First-principles data

We ran SevenNet-0 (machine-learned potential) on a sheet of InGa3Te4 and found that its mixing energy relative to isostructural InTe and GaTe sheets is 13.00 meV per atom.